Computed values

At the r²SCAN level, Co$_{2}$FeTi [P4/mmm] shows a volume of 12.4 Å³/atom.